compound  space group  case  method  remark  result
(103)-oriented tetragonal Ni13Pt11 surface  I4/mmm, tetragonal  -  RPBE  -  DFT-RPBE adsorption energy E_ads of H -0.41 eV; E_ads of OH (RPBE) -0.07 eV; difference in adsorption energy (H minus OH) calculated with the RPBE functional -0.34 eV
(001)-oriented tetragonal Rh3ZnGeTe surface  P4/nmm, tetragonal  slab: large  RPBE  -  DFT-RPBE adsorption energy E_ads of H 0.23 eV; E_ads of OOH (RPBE) 4.51 eV; difference in adsorption energy (H minus OOH) calculated with the RPBE functional -4.28 eV
(0001)-oriented rhombohedral GaVO2 surface  R-3m, rhombohedral  -  RPBE  relaxed again to a c axis 7% longer than its try's  DFT-RPBE adsorption energy E_ads of H 0.34 eV; E_ads of OH (RPBE) -0.36 eV; difference in adsorption energy (H minus OH) calculated with the RPBE functional 0.70 eV
(0001)-oriented trigonal CoNi8Cu6 surface  P-3m1, trigonal  slab: large  RPBE  -  DFT-RPBE adsorption energy E_ads of H -0.06 eV; DFT-RPBE adsorption energy E_ads of S -0.79 eV; RPBE adsorption energy difference E_ads(H) − E_ads(S) 0.73 eV
(111)-oriented cubic Ni8H7 surface  Fm-3m, cubic  -  RPBE  -  DFT-RPBE adsorption energy E_ads of H -0.49 eV
Ru7RhGe12  P-4  (102) surface  RPBE  -  DFT-RPBE adsorption energy E_ads of H -0.15 eV; DFT-RPBE adsorption energy E_ads of S -0.78 eV; RPBE adsorption energy difference E_ads(H) − E_ads(S) 0.63 eV
(001)-oriented orthorhombic YbPtInGa surface  Pnma, orthorhombic  -  RPBE  -  DFT-RPBE adsorption energy E_ads of H -0.15 eV
(102)-oriented monoclinic FeCoSi2 surface  P2_1, monoclinic  -  RPBE  -  DFT-RPBE adsorption energy E_ads of H -0.42 eV
(001)-oriented tetragonal Mn2Pd7I surface  I4/mmm, tetragonal  slab: large  RPBE  -  DFT-RPBE adsorption energy E_ads of H 0.10 eV; E_ads of CO (RPBE) -0.01 eV; difference in adsorption energy (H minus CO) calculated with the RPBE functional 0.11 eV
(112)-oriented tetragonal MgPtZn2 surface  I4/mmm, tetragonal  -  RPBE  -  DFT-RPBE adsorption energy E_ads of H -0.07 eV; DFT-RPBE adsorption energy E_ads of S -1.41 eV; RPBE adsorption energy difference E_ads(H) − E_ads(S) 1.33 eV
(100)-oriented triclinic Au4Ge5P3 surface  P1, triclinic  slab: large  RPBE  -  DFT-RPBE adsorption energy E_ads of H -0.66 eV; DFT-RPBE adsorption energy E_ads of Cl -0.92 eV; RPBE adsorption energy difference E_ads(H) − E_ads(Cl) 0.26 eV
Pd2Nb5Mo2N6  P3m1  (0001) surface  RPBE  -  DFT-RPBE adsorption energy E_ads of H -0.20 eV
(100)-oriented cubic Ba4BiSe3 surface  Pm-3m, cubic  -  RPBE  -  DFT-RPBE adsorption energy E_ads of H -0.30 eV; E_ads of OH (RPBE) -0.26 eV; difference in adsorption energy (H minus OH) calculated with the RPBE functional -0.04 eV
(10-10)-oriented trigonal IrPt3Sb4 surface  P-3m1, trigonal  slab: large  RPBE  -  DFT-RPBE adsorption energy E_ads of H -0.18 eV; DFT-RPBE adsorption energy E_ads of S -0.11 eV; RPBE adsorption energy difference E_ads(H) − E_ads(S) -0.07 eV
Ti4AgGa7Al4  P4/mmm  (221) surface  RPBE  -  DFT-RPBE adsorption energy E_ads of H -0.19 eV
(11-20)-oriented trigonal MgNi2Si2 surface  P-3m1, trigonal  -  RPBE  -  DFT-RPBE adsorption energy E_ads of H -0.12 eV
(001)-oriented tetragonal Ti4WGe5Sb5 surface  P4/n, tetragonal  -  RPBE  -  DFT-RPBE adsorption energy E_ads of H 0.12 eV; E_ads of OH (RPBE) 0.33 eV; difference in adsorption energy (H minus OH) calculated with the RPBE functional -0.21 eV
FeTiN2  P4/nmm  (001) surface, slab: large  RPBE  relaxed again into space group P2_1/m  DFT-RPBE adsorption energy E_ads of H -0.42 eV; E_ads of OH (RPBE) 0.18 eV; difference in adsorption energy (H minus OH) calculated with the RPBE functional -0.60 eV
(011)-oriented orthorhombic La2Ni2Al surface  Immm, orthorhombic  -  RPBE  -  DFT-RPBE adsorption energy E_ads of H -0.64 eV; DFT-RPBE adsorption energy E_ads of N -1.72 eV; RPBE adsorption energy difference E_ads(H) − E_ads(N) 1.08 eV
(010)-oriented orthorhombic Li4MgO3 surface  Imm2, orthorhombic  -  RPBE  -  DFT-RPBE adsorption energy E_ads of H 0.68 eV
(001)-oriented monoclinic Ta3AuC2Sb surface  P2_1/m, monoclinic  slab: large  RPBE  -  DFT-RPBE adsorption energy E_ads of H 0.58 eV
(110)-oriented orthorhombic CrPt4Ga2 surface  Ibam, orthorhombic  -  RPBE  -  DFT-RPBE adsorption energy E_ads of H -0.24 eV; E_ads of OH (RPBE) 0.00 eV; difference in adsorption energy (H minus OH) calculated with the RPBE functional -0.24 eV
(010)-oriented orthorhombic Hf4Zr2Sn3N4 surface  Pmm2, orthorhombic  slab: large  RPBE  -  DFT-RPBE adsorption energy E_ads of H 0.35 eV
AcPd4Au  Cmmm  (010) surface  RPBE  -  DFT-RPBE adsorption energy E_ads of H -0.35 eV; E_ads of OH (RPBE) -1.30 eV; difference in adsorption energy (H minus OH) calculated with the RPBE functional 0.94 eV
(001)-oriented tetragonal SrRu2Sb2 surface  I4/mmm, tetragonal  slab: large  RPBE  -  DFT-RPBE adsorption energy E_ads of H 0.16 eV; E_ads of CH3 (RPBE) 1.33 eV; difference in adsorption energy (H minus CH3) calculated with the RPBE functional -1.17 eV
(110)-oriented cubic MgNiCuSn surface  F-43m, cubic  -  RPBE  -  DFT-RPBE adsorption energy E_ads of H -0.31 eV
CaFe2P2  I4/mmm  (001) surface  RPBE  relaxed again to a volume 9% larger than its try's  DFT-RPBE adsorption energy E_ads of H 0.25 eV; DFT-RPBE adsorption energy E_ads of N 0.36 eV; RPBE adsorption energy difference E_ads(H) − E_ads(N) -0.11 eV
NiTi2Mo14S31  P1  (001) surface  RPBE  -  DFT-RPBE adsorption energy E_ads of H -0.26 eV; E_ads of OH (RPBE) 0.59 eV; difference in adsorption energy (H minus OH) calculated with the RPBE functional -0.85 eV
(111)-oriented cubic PtAg3 surface  Pm-3m, cubic  -  RPBE  -  DFT-RPBE adsorption energy E_ads of H -0.25 eV
(0001)-oriented hexagonal Pd12Cu3Sb4 surface  P6_3/m, hexagonal  slab: large  RPBE  -  DFT-RPBE adsorption energy E_ads of H -0.26 eV; DFT-RPBE adsorption energy E_ads of S -0.89 eV; RPBE adsorption energy difference E_ads(H) − E_ads(S) 0.62 eV
LiRh4In5  Cmmm  (100) surface  RPBE  -  DFT-RPBE adsorption energy E_ads of H -0.24 eV
(001)-oriented tetragonal Ti3WGe4Sb4 surface  P4mm, tetragonal  slab: large  RPBE  -  DFT-RPBE adsorption energy E_ads of H -0.11 eV; E_ads of OH (RPBE) 0.18 eV; difference in adsorption energy (H minus OH) calculated with the RPBE functional -0.29 eV